DFT results

Compound	Space group	Method	Result
PtSe2	R-3m	r2SCAN and r2SCAN+rVV10	high-frequency relative permittivity 17.8; vibrational part of the static dielectric constant 0.95; optical refractive index 4.22; optical birefringence 1.041; sub-gap reflectivity R 0.380; electronic contribution to the polarizability 13.4 Å³ per formula unit
AuO$_2$Rh	P6$_3$/mmc	DFT-HSE06	high-frequency relative permittivity 8.88; optical refractive index 2.98; optical birefringence 0.387; sub-gap reflectivity R 0.247; electronic contribution to the polarizability 8.78 Å³ per formula unit
BaF$_6$S	C2	DFT-HSE06	high-frequency relative permittivity 2.34; optical refractive index 1.53; optical birefringence 0.104; sub-gap reflectivity R 0.044; electronic contribution to the polarizability 8.92 Å³ per formula unit
CaV(PO4)2	C2/m	DFT-HSE06	high-frequency relative permittivity 3.38; optical refractive index 1.84; optical birefringence 0.156; sub-gap reflectivity R 0.087; electronic contribution to the polarizability 15.1 Å³ per formula unit